First-principles data

When LiBeSb (F$\bar{4}$3m, no. 216) is calculated with DFT-r2SCAN, the magnetic moment per atom is 0.00 μB per atom.
When AgTi$_{3}$S$_{6}$ (R$\bar{3}$, no. 148) is calculated with r²SCAN+rVV10, the magnetic moment per atom is 0.00 μB per atom.
We ran r²SCAN+rVV10 on gamma-Be$_{2}$(BO$_{3}$)F and found that its magnetic moment per atom is 0.00 μB per atom.
When Sr$_{5}$Au$_{2}$O$_{8}$ (I4/mmm, no. 139) is calculated with DFT-r2SCAN, the magnetic moment per atom is 0.00 μB per atom.
We ran DFT-HSE06 on SrCdGeO4 (I-4) and found that its magnetic moment per atom is 0.00 μB per atom.
When SrCuSi (P6$_{3}$/mmc, no. 194) is calculated with DFT-PBE, the magnetic moment per atom is 0.00 μB per atom.
When Ba$_{2}$ZnAlGe$_{2}$ (P3m1, no. 156) is calculated with DFT-PBEsol, the magnetic moment per atom is 0.00 μB per atom.
We ran DFT-r2SCAN on YPaH$_{6}$ (Pm$\bar{3}$, no. 200) and found that its magnetic moment per atom is 0.18 μB per atom.
We ran r²SCAN+rVV10 on Rb$_{2}$Cu$_{2}$TiSe$_{4}$ (Ibam, no. 72) and found that its magnetic moment per atom is 0.00 μB per atom.
We ran DFT-r2SCAN on Sc$_{2}$Os (I4/mmm, no. 139) and found that its magnetic moment per atom is 0.00 μB per atom.
When CsTlF$_{3}$ (R$\bar{3}$, no. 148) is calculated with DFT-r2SCAN, the magnetic moment per atom is 0.00 μB per atom.
When Ba$_{3}$CaBr$_{8}$ (P$\bar{4}$3m, no. 215) is calculated with DFT-r2SCAN, the magnetic moment per atom is 0.00 μB per atom.
We ran DFT-r2SCAN on Ag5AlO2 (P-3m1) and found that its magnetic moment per atom is 0.00 μB per atom.
We ran DFT-PBEsol on CsHgSiTe$_{3}$ (P$\bar{1}$, no. 2) and found that its magnetic moment per atom is 0.00 μB per atom.
When Ga$_{2}$GeP$_{2}$ (Imm2, no. 44) is calculated with DFT-r2SCAN, the magnetic moment per atom is 0.00 μB per atom.
We ran r²SCAN+rVV10 on BaLaAgCl₆ (P3) and found that its magnetic moment per atom is 0.00 μB per atom.
When Ca3MgSi2 (P21/m) is calculated with LAK, the magnetic moment per atom is 0.00 μB per atom.
When LuPt$_{2}$Si (Pnma, no. 62) is calculated with DFT-r2SCAN, the magnetic moment per atom is 0.00 μB per atom.
When NaPa$_{3}$O$_{8}$ (C2/m, no. 12) is calculated with optB86b-vdW, the magnetic moment per atom is 0.00 μB per atom.
When ZrO$_{2}$ (Pbcn, no. 60) is calculated with DFT-r2SCAN, the magnetic moment per atom is 0.00 μB per atom.
We ran DFT-r2SCAN on Nb$_{2}$TcOs (Fm$\bar{3}$m, no. 225) and found that its magnetic moment per atom is 0.00 μB per atom.
When TlIrO$_{3}$ (R$\bar{3}$, no. 148) is calculated with vdW-DF3-opt2, the magnetic moment per atom is 0.00 μB per atom.
When Y₄GaAlSi₆ (P6̄m2, no. 187) is calculated with DFT-r2SCAN, the magnetic moment per atom is 0.00 μB per atom.
When LiAsP$_{2}$O$_{7}$ (P2$_{1}$, no. 4) is calculated with DFT-PBEsol, the magnetic moment per atom is 0.00 μB per atom.